Computed values

| crystal | space group | functional | bulk modulus K [GPa] |
|---|---|---|---|
| Sc2Pt4GaAl | #164 | r2SCAN | 164 |
| GdCBr | #12 | r²SCAN+rVV10 | 33 |
| ZrPt2Cu | #59 | r2SCAN | 202 |
| Sc2InSe | #194 | r2SCAN | 74 |
| C7H7Ag2BrO8S | #2 | r²SCAN+rVV10 | 27 |
| CrMnRh2 | #123 | r2SCAN | 172 |
| Y2Fe2Ge2C | #12 | r2SCAN | 104 |
| C14H8N2O2 | #14 | r²SCAN+rVV10 | 12 |